Compound  Space group  Case  Functional  Remark  Result
Al2S3 (aluminum sulfide)  R-3c  -  derived from G0W0 with the Wannier-Mott model (from r²SCAN)  -  theoretical mismatch between the optical gap and 5.2 eV 1.47 eV
Fe5 La3 O12  R3  -  r²SCAN  -  net magnetic moment 0.25 μB per atom
Al1 Mn1 Si1  I4mm  no spin  r²SCAN  -  volume 11.9 Å³ per atom
Sr2ZnO2Br2  I4/mmm  -  r²SCAN+rVV10  -  volume 19.5 Å³ per atom
Rb2Pt3O8  C2/m  -  r²SCAN+rVV10  the magnetic order is undecided  net magnetic moment 0.00 μB per atom
Cu1 Na1 S1  P4/nmm  compare: mixture  RPBE against the same mixture  -  energy in RPBE above the mixture of its competing phases 69 meV per atom
As1 Cu1 Rb2  Cmcm  -  HSEsol  -  theoretical least direct gap 1.70 eV; density 4.24 g/cm³; energy above competing phases -25 meV/atom
Co3NiN  Pm-3m  -  GGA-PBE  -  net magnetic moment 1.03 μB per atom
Mg2TiO4 (magnesium orthotitanate)  I4/mmm  -  r²SCAN  -  net magnetic moment 0.00 μB per atom
Co5H  I4/m  transition: Curie  PBE force theorem  -  Curie-Weiss temperature by the force theorem 1417 K; magnon bandwidth by the force theorem 686 meV; spin-wave stiffness by the force theorem 627 meV Å²
B1 Cu1 S4 Zn2  I-42m  -  GGA-PBE  -  formation energy -0.57 eV per atom
Hf1 Ni4 Si4 Zr1  P4/mmm  -  r²SCAN  -  mismatch between the filled Ni d states and palladium's 0.29 eV
B2 Ba1 F2 O3  P321  -  GGA-PBE  -  theoretical band gap 6.86 eV
Ba1 H3 O5 Sb1  P-1  -  r²SCAN+rVV10  -  volume 11.2 Å³ per atom
Cs3VO4  P213  no spin  r²SCAN+U  -  volume 23.2 Å³ per atom
Ac1 Nb1 O6 Ra2  I4/m  -  r²SCANh  -  volume 17.2 Å³ per atom